Calculated properties

With PBEsol at r2SCAN's lattice, we obtain for a nearest-neighbor Al(Sc)–F(O) pair in C-type Sc₂O₃ (charge state -1, C1 symmetry) a ⟨d(Al–O)⟩ (defect Al, 2 neighbors, 80-site cell, 1 k-point) of 1.913 Å and a F–Al bond length at the defect (80-site supercell, single k-point) of 1.974 Å.